First-principles data

At the r2SCAN+rVV10 level, the band of the symmetric Si-C stretch of CH3 bonded to Si (one mode per cell) at the reacting site after the step O-H* + SiMe3(NMe2) → O-SiMe3* + HNMe2 on hydroxylated monoclinic ZrO2(001), with 7.5 bridging OH per nm² (1.1 nm² cell) (remark: such values missed their lab check in r2SCAN+rVV10; the product may have lower forms) shows a harmonic frequency of 621 cm⁻¹ and a harmonic frequency of the deuterated isotopologue (D replacing H) of 548 cm⁻¹.